Q: What does hybrid DFT (HSE06) give for MgV$_3$O$_4$ (magnesium vanadium oxide) [No. 115]?
A: The computed band gap is 2.77 eV.

Task: estimate the r2SCAN+rVV10 with HSE06 band edges result for a rhombohedral YOF(0001)/monoclinic AlGa$_3$N$_4$(010) [wurtzite (11-20)] heterostructure.
Answer: VBO (YOF relative to AlGa$_3$N$_4$) -1.96 eV and CBO (YOF relative to AlGa$_3$N$_4$) 0.967 eV

Q: What does r2SCAN+rVV10 give for an orthorhombic CaTiO$_3$(001)/monoclinic LaTaO$_4$(100) stack?
A: The work of separation per unit area is 1.32 J/m², the shortest distance across the interface is 2.27 Å and the interface dipole potential is -0.0266 eV.

Q: What does DFT (PBEsol) give for YOs$_4$Ge$_2$ (yttrium osmium germanide) [No. 136]?
A: The incompressibility is 239 GPa.

Q: What does r2SCAN+rVV10 give for P4/nmm CaHCl(001) on Pnma PrScO3(100)?
A: The work of separation per unit area is 0.417 J/m², the shortest distance across the interface is 2.32 Å and the interface dipole potential is 0.132 eV.

Q: What does r2SCAN+rVV10 with HSE06 band edges give for a rhombohedral Al$_2$O$_3$(01$\bar{1}$2)/orthorhombic KO(111) heterostructure, fit 2?
A: The VBO (Al$_2$O$_3$ relative to KO) is -2.98 eV and the CBO (Al$_2$O$_3$ relative to KO) is 0.982 eV.

Task: estimate the r2SCAN+rVV10 result for a delafossite PtCoO$_2$(01$\bar{1}$2)/cubic InSb(110) stack.
Answer: shortest distance across the interface 2.10 Å and interface dipole potential 0.732 eV

Q: What does HSE06 with spin–orbit coupling give for the In$_{0.75}$Al$_{0.1875}$Ga$_{0.0625}$As/AlSb heterojunction grown on In$_{0.875}$Al$_{0.125}$As(001)?
A: The CBO (AlSb relative to In$_{0.75}$Al$_{0.1875}$Ga$_{0.0625}$As) is 1.05 eV, the VBO (In$_{0.75}$Al$_{0.1875}$Ga$_{0.0625}$As relative to AlSb) is -0.371 eV, the computed energy gap of In$_{0.75}$Al$_{0.1875}$Ga$_{0.0625}$As is 0.651 eV and the computed energy gap of AlSb is 1.33 eV.